crystal & space group & theory & remark & result \\
\hline
Cs$_2$AgI$_5$ & Pmm2 & r2SCAN+rVV10 & - & calculated Kane energy of the transition across the least direct gap 7.11 eV \\
ZnC$_2$PH$_6$Cl & Cmc2$_1$ & G0W0 with the Bethe-Salpeter equation (from r2SCAN) & estimated for the indirect exciton, with the direct one at 4.00 eV & calculated optical gap by G0W0 and the Bethe-Salpeter equation 3.90 eV \\